Calculated properties

Compound, Space group, Case, Functional, Result
tetragonal KLaIrO4, I4mm, +0.75% equibiaxial strain in (110), GGA-PBEsol, relative change in the (110) interplanar spacing -0.719 %
rhombohedral Li6InAuS4, R-3, -, PET-OMAD-S (machine-learned potential), B_0 28 GPa